Computed values

Formula & Symmetry & System & Method & Result \\
\hline
Fe7Sn(310) & Im-3m, No. 229 & - & r2SCAN meta-GGA & surface energy 1.92 J m-2 \\
Ti2ON & R-3m & - & r2SCAN meta-GGA & atomic volume 9.7 Å³/atom \\
NbGeSiP4 & R3m, No. 160 & - & r²SCAN+D4 & ΔEf -0.33 eV/atom \\
Cs3Fe4Co2As6 & Immm, No. 71 & - & r2SCAN meta-GGA & largest site-resolved magnetic moment 2.76 μB; μ0M 0.00 T; modulus of the electron spin polarization P(EF) 0.00 % \\
YScN2 & R-3m, No. 166 & - & HSE06 hybrid DFT & calculated smallest direct gap 1.71 eV \\
Ta5NbC3 & P31m & - & r2SCAN meta-GGA & atomic volume 13.8 Å³/atom \\
Fe3Ni & Pm-3n & (221) surface & r2SCAN meta-GGA & surface energy 2.39 J m-2 \\
Gd4Al4O11 & Pm, No. 6 & - & HSE06, on the structure from r²SCAN, of the electrons alone, at long wavelengths & HSE06 birefringence 0.160; refractive index n (HSE06) 2.198 \\